Calculated properties

With r²SCAN, we obtain for Ag solute atom in the Σ9 (221)/[1-10] symmetric tilt GB of face-centred cubic Cu (replacing Cu at the most compressed boundary site, coverage of one solute atom per 0.77 nm²) (remark: this method missed its lab check) a segregation energy relative to a substitutional site in bulk Cu (negative = favorable segregation) of 0.04 eV.